Task: estimate the DFT-r2SCAN result for Ca2SiB2O7 (No. 113).
Answer: density 3.31 g cm⁻³, energy above the lowest-energy combination of other phases -1 meV/atom and crystal binding energy relative to isolated atoms 6.50 eV per atom

Q: What does r2SCAN+rVV10 give for AgZn3GaS5 (No. 1)?
A: The density is 4.41 g cm⁻³, the energy above the lowest-energy combination of other phases is 13 meV/atom and the crystal binding energy relative to isolated atoms is 3.48 eV per atom.

Task: estimate the DFT-r2SCAN result for CuMnGaS3 (No. 8).
Answer: site magnetic moment (max.) 4.11 μ_B, volume magnetization μ_0M 0.00 T and magnetic energy difference ΔE = E_other − E_FM (lowest-energy other order) -65 meV per magnetic atom

As measured, ZnSe (F-43m) has a band gap of 2.67 eV (300 K, direct).
Task: estimate the DFT-HSE06 result for zinc blende ZnSe (No. 216).
Answer: computed bandgap 2.4 eV

Task: estimate the DFT-r2SCAN result for TiW7 (No. 229).
Answer: shear modulus 133 GPa and E 347 GPa

Q: What does DFT-r2SCAN give for the (01-12) Ca2MnF6 surface (No. 164)?
A: The surface energy is 0.6 J m⁻².

Task: estimate the DFT-HSE06 result for Ca2PbSnTe4 (No. 166).
Answer: magnetic moment 0.0 Bohr magnetons per atom

Q: What does DFT-r2SCAN give for TiMnPt2 (No. 139)?
A: The computed bandgap is 0.0 eV.